Simulation summary

Within r2SCAN, a (10-14) slab of WBiCaNaO6 (space group R3) is found to have a surface energy of 0.71 J/m2.